DFT results

According to DFT-PBEsol, a (100)-oriented Pb$_5$CdS$_6$ surface in C2/m, #12 (film 10.1 angstroms in thickness) has a VBM depth below vacuum of 5.37 eV.